DFT results

With r²SCAN+U, we obtain for PdNi3O6 in No. 146 (calculated at 600 K) a κ_L of 8.8 W m⁻¹ K⁻¹, a lattice thermal conductivity κ_pure of isotopically pure material of 8.9 W m⁻¹ K⁻¹, a lattice thermal conductivity at a grain size of 100 nm of 6.1 W m⁻¹ K⁻¹, a lattice thermal diffusivity of 2.2 mm²/s, a C_V/V of 3.93 MJ/(m³ K) and a heat-capacity-weighted anharmonic linewidth (% of frequency) of 2.0. Calculations on ZnZr5Sb3 in No. 193 with r2SCAN meta-GGA yield a T_c using a Morel–Anderson pseudopotential μ* of 0.10 of 0.00 K and a T_c using a Morel–Anderson pseudopotential μ* of 0.16 of 0.00 K. Calculations on cadmium selenide in No. 186 (calculated at 300 K) with r²SCAN+rVV10 yield a 50% quantile of the κ_L-weighted phonon frequency distribution of 28 cm-1 and a 90% quantile of the κ_L-weighted phonon frequency distribution of 71 cm-1. Calculations on AlHg2AgS4 in No. 121 with r2SCAN meta-GGA yield a maximum longitudinal piezoelectric stress coefficient of 0.73 C m⁻², a piezoelectric coefficient d_33 maximized over crystal orientation of 15.7 pC/N, a largest piezoelectric shear constant d of 34.0 pC/N, a magnitude of the piezoelectric charge constant under hydrostatic pressure of 0.0 pC/N, a highest longitudinal piezoelectric coefficient g of 99.7 mV m/N and a largest squared electromechanical coupling coefficient for thickness vibration of 3.8 %. With r2SCAN meta-GGA, we obtain for Hg2Cu2SF6 in No. 227 (remark: has imaginary modes) a phonon ω_min (imaginary modes negative) of -592 cm-1. Calculations on TiGeTe6 in No. 12 with HSE06 with spin–orbit coupling yield a thermopower S (undoped, T = 300 K) of -81 μV K⁻¹, a thermopower S (undoped, T = 600 K) of -18 μV K⁻¹ and a thermopower S (undoped, T = 900 K) of 1 μV K⁻¹. Calculations on MgSiAsP in No. 24 with r2SCAN meta-GGA (remark: signs depend on the cell's orientation) yield a piezoelectric modulus d14 of -2.3 pC/N, a piezoelectric modulus d25 of -2.3 pC/N and a piezoelectric modulus d36 of -6.2 pC/N. Calculations on LiI in P63mc with r²SCAN and r²SCAN+rVV10 yield a refractive index n_⊥ for polarisation normal to c of 1.749 and a refractive index for light polarized along the c axis of 1.757. Experimentally, LiI (Fm-3m) has a refractive index of 1.955 (at 589 nm, 298 K). Experimentally, LiI (rocksalt, Fm-3m) has a refractive index of 1.95 (single crystal).